With DFT-r2SCAN, we obtain for orthorhombic NiPb3 (Pnma, No. 62) a volume of 24.4 Å³ per atom.
With DFT-r2SCAN, we obtain for orthorhombic PdTiCl6 (I212121, No. 24) a volume of 34.6 Å³ per atom.
Calculations on rhombohedral Ni5Ir2Al5Si3 (R3m, No. 160) (ISPIN = 1) with DFT-r2SCAN yield a volume of 12.6 Å³ per atom.
With r²SCAN+rVV10, we obtain for tetragonal BiAl2Te4 (P4/nnc, No. 126) a volume of 33.4 Å³ per atom.
Calculations on wurtzite BeTe with r²SCAN+rVV10 yield a volume of 22.4 Å³ per atom.
With DFT-r2SCAN, we obtain for tetragonal Ba4Al5SiAsO12 (I-4, No. 82) a volume of 18.6 Å³ per atom.
Calculations on Tl2HfO3 (Pnma) with DFT-r2SCAN yield a volume of 17.8 Å³ per atom.
Calculations on orthorhombic Nb3W2SiB2 (Fmm2, No. 42) with DFT-r2SCAN yield a volume of 13.5 Å³ per atom.
With DFT-r2SCAN, we obtain for orthorhombic CaZr2O4 (Cmcm, No. 63) a volume of 12.6 Å³ per atom.
Calculations on orthorhombic BaZnS2 (Pnma, No. 62) with DFT-r2SCAN yield a volume of 24.9 Å³ per atom.
With DFT-r2SCAN, we obtain for monoclinic NiCu31Ge4 (Pm, No. 6) a volume of 11.8 Å³ per atom.
With DFT-r2SCAN, we obtain for trigonal La3CrRu9Rh2As36 (P-3, No. 147) a volume of 18.4 Å³ per atom.
Calculations on hexagonal InTa3Si6N12 (P-62m, No. 189) with r²SCAN+rVV10 yield a volume of 12.4 Å³ per atom.
Calculations on chalcopyrite BeSiP2 with DFT-HSE06 yield a volume of 16.6 Å³ per atom.
Calculations on Ga5V4O16(PO4)·H2O (P1) with DFT-r2SCAN yield a volume of 16.4 Å³ per atom.
With DFT-r2SCAN, we obtain for tetragonal CuAu3Al2 (P4mm, No. 99) a volume of 15.4 Å³ per atom.